Computed values

| formula | symmetry | theory | result |
|---|---|---|---|
| orthorhombic AlC$_4$Ti$_6$ | Cmcm | DFT (r2SCAN) | phonon-limited resistivity at 300 K along the most conductive direction (r2SCAN) 20.37 μΩ·cm |
| orthorhombic SeTe$_2$Y | Cmcm | DFT (r2SCAN) | phonon-limited resistivity at 300 K along the most conductive direction (r2SCAN) 12.35 μΩ·cm; ρ$_{max}$/ρ$_{min}$ over crystal directions in r2SCAN 390.19; electrical resistivity due to phonon scattering at 77 K, calculated with Ziman's formula and the r2SCAN functional 3.83 μΩ·cm; phonon-limited (1/ρ)(dρ/dT) at T = 300 K from r2SCAN 0.347 % per K; Drude mean free time of electrons at 300 K from the r2SCAN functional 6.0 fs; plasma energy ħω_p (r2SCAN) 6.48 eV |
| cubic Au$_2$CaSc | Fm$\bar{3}$m | DFT (r2SCAN) | phonon-limited resistivity at 300 K along the most conductive direction (r2SCAN) 17.24 μΩ·cm; ρ$_{max}$/ρ$_{min}$ over crystal directions in r2SCAN 1.00; electrical resistivity due to phonon scattering at 77 K, calculated with Ziman's formula and the r2SCAN functional 3.80 μΩ·cm; phonon-limited (1/ρ)(dρ/dT) at T = 300 K from r2SCAN 0.343 % per K; Drude mean free time of electrons at 300 K from the r2SCAN functional 7.2 fs; plasma energy ħω_p (r2SCAN) 6.29 eV |
| NaPt2Be2 | I4/mmm | DFT (r2SCAN) | phonon-limited resistivity at 300 K along the most conductive direction (r2SCAN) 18.30 μΩ·cm; ρ$_{max}$/ρ$_{min}$ over crystal directions in r2SCAN 1.78; electrical resistivity due to phonon scattering at 77 K, calculated with Ziman's formula and the r2SCAN functional 3.64 μΩ·cm; phonon-limited (1/ρ)(dρ/dT) at T = 300 K from r2SCAN 0.374 % per K; Drude mean free time of electrons at 300 K from the r2SCAN functional 7.9 fs; plasma energy ħω_p (r2SCAN) 5.38 eV |
| TiNb2 | P-3m1 | DFT (r2SCAN) | phonon-limited resistivity at 300 K along the most conductive direction (r2SCAN) 38.98 μΩ·cm; ρ$_{max}$/ρ$_{min}$ over crystal directions in r2SCAN 1.68; electrical resistivity due to phonon scattering at 77 K, calculated with Ziman's formula and the r2SCAN functional 8.96 μΩ·cm; phonon-limited (1/ρ)(dρ/dT) at T = 300 K from r2SCAN 0.357 % per K; Drude mean free time of electrons at 300 K from the r2SCAN functional 3.3 fs; plasma energy ħω_p (r2SCAN) 5.27 eV |
| KNaTaWO6 | R-3m | DFT (r2SCAN) | phonon-limited resistivity at 300 K along the most conductive direction (r2SCAN) 19.02 μΩ·cm; ρ$_{max}$/ρ$_{min}$ over crystal directions in r2SCAN 2.59; electrical resistivity due to phonon scattering at 77 K, calculated with Ziman's formula and the r2SCAN functional 1.66 μΩ·cm; phonon-limited (1/ρ)(dρ/dT) at T = 300 K from r2SCAN 0.487 % per K; Drude mean free time of electrons at 300 K from the r2SCAN functional 19.3 fs; plasma energy ħω_p (r2SCAN) 3.26 eV |
| NaCl-type AsDy | - | DFT (r2SCAN) | phonon-limited resistivity at 300 K along the most conductive direction (r2SCAN) 29.68 μΩ·cm; ρ$_{max}$/ρ$_{min}$ over crystal directions in r2SCAN 1.00; Ziman resistivity ρ$_e$-ph at T = 77 K 4.13 μΩ·cm; phonon-limited (1/ρ)(dρ/dT) at T = 300 K from r2SCAN 0.365 % per K; Drude mean free time of electrons at 300 K from the r2SCAN functional 40.3 fs; plasma energy ħω_p (r2SCAN) 2.02 eV |
| LiNbGa2 | P4/mmm | DFT (r2SCAN) | phonon-limited resistivity at 300 K along the most conductive direction (r2SCAN) 8.60 μΩ·cm; ρ$_{max}$/ρ$_{min}$ over crystal directions in r2SCAN 1.35; electrical resistivity due to phonon scattering at 77 K, calculated with Ziman's formula and the r2SCAN functional 1.22 μΩ·cm; phonon-limited (1/ρ)(dρ/dT) at T = 300 K from r2SCAN 0.385 % per K; Drude mean free time of electrons at 300 K from the r2SCAN functional 23.2 fs; plasma energy ħω_p (r2SCAN) 4.51 eV |
| tetragonal C$_2$TaTi | I4$_1$/amd | DFT (r2SCAN) | phonon-limited resistivity at 300 K along the most conductive direction (r2SCAN) 15.27 μΩ·cm; ρ$_{max}$/ρ$_{min}$ over crystal directions in r2SCAN 1.29; electrical resistivity due to phonon scattering at 77 K, calculated with Ziman's formula and the r2SCAN functional 1.49 μΩ·cm; phonon-limited (1/ρ)(dρ/dT) at T = 300 K from r2SCAN 0.459 % per K; Drude mean free time of electrons at 300 K from the r2SCAN functional 7.8 fs; plasma energy ħω_p (r2SCAN) 6.16 eV |
| monoclinic BIrLa | P2$_1$/c | DFT (r2SCAN) | phonon-limited resistivity at 300 K along the most conductive direction (r2SCAN) 50.50 μΩ·cm; ρ$_{max}$/ρ$_{min}$ over crystal directions in r2SCAN 2.69; electrical resistivity due to phonon scattering at 77 K, calculated with Ziman's formula and the r2SCAN functional 12.10 μΩ·cm; phonon-limited (1/ρ)(dρ/dT) at T = 300 K 0.390 % per K; Drude mean free time of electrons at 300 K from the r2SCAN functional 16.8 fs; plasma energy ħω_p (r2SCAN) 2.01 eV |
| tetragonal Be$_2$CoNi | P4/mmm | DFT (r2SCAN) | phonon-limited resistivity at 300 K along the most conductive direction (r2SCAN) 4.51 μΩ·cm |
| tetragonal Ni$_3$PdZn$_4$ | I4/mmm | DFT (r2SCAN) | phonon-limited resistivity at 300 K along the most conductive direction (r2SCAN) 2.81 μΩ·cm; ρ$_{max}$/ρ$_{min}$ over crystal directions in r2SCAN 1.99; electrical resistivity due to phonon scattering at 77 K, calculated with Ziman's formula and the r2SCAN functional 0.70 μΩ·cm; phonon-limited (1/ρ)(dρ/dT) at T = 300 K from r2SCAN 0.357 % per K; τ$_{Drude}$(300 K) 28.4 fs; plasma energy ħω_p (r2SCAN) 6.41 eV |